DFT results

formula  space group  case  theory  remark  result
diamond-cubic Ge  -  complex of a substitutional Sn dopant and a substitutional N dopant (Sn_Ge–N_Ge), at the measured lattice, charge +1, C3v symmetry, atom: the defect's N, with 3 Ge and 1 Sn as neighbours  r²SCAN  -  largest eigenvalue of the on-site force-constant matrix (all other atoms held fixed) 8.47 eV/Å²; middle eigenvalue of the on-site force-constant matrix with all other atoms held fixed 7.67 eV/Å²; minimum principal value of the onsite force-constant tensor Φii (all other atoms clamped) 7.63 eV/Å²
clean Ir(111) single-crystal surface  -  ordered monolayer of the thiol C11H22S (R-SH → RS* + ½ H2, R = undec-10-enyl), Γ = 3.93 molecules nm⁻², 1/cell  rev-vdW-DF2  not checked against measurements  substrate work function before coating 5.78 eV
hexagonal Ti₅Si₃  P6₃/mcm, hexagonal  H in an interstitial position (Hᵢ), lowest-energy site, H coordinated by 6 Ti, relative to gas-phase H₂  r²SCAN+rVV10 on rescaled r²SCAN geometries  not checked against measurements  solution energy E_sol excluding zero-point energy -0.67 eV; zero-point-corrected dissolution energy (zero-point term from r²SCAN) -0.68 eV
4H-SiC (space group P6₃mc) with 1.56% of the Si atoms replaced by Pb (7.6×10²⁰ cm⁻³)  -  neutral dopants periodically arranged on hexagonal sites (4 C neighbors, symmetry 3m), undoped lattice constants from r2SCAN, SOC omitted  TASK on r²SCAN geometries  the same calculation in HSE06 missed its lab check; another form is close in energy, and other methods may prefer it  computed ΔEg on doping (host-like band edges) -0.012 eV